First-principles data

With r2SCAN+U, we obtain for Cs2TlFeF6 [Fm-3m] a Néel point of 7.7 K, a mean-field critical temperature of 11 K, a θ_CW of -17 K and an energy span of the magnon dispersion of 1.4 meV.